First-principles data

amorphous InGaZnO4 of low density (5.24 g/cm³), Zn atom (bonded to 3 O; to 4 O without the defect; 2.48 Å from the defect) at an O vacancy (charge 0; the missing O was bonded to 1 Ga and 3 Zn; nearest metals Ga at 1.6 Å, Zn at 1.7 Å, Zn at 2.5 Å, Zn at 2.6 Å and Zn at 3.7 Å) | HSE06 on r²SCAN geometries (remark: such values missed their lab check; a learned potential made the glass) | quadrupole coupling C_Q of ⁶⁷Zn: 52.9 MHz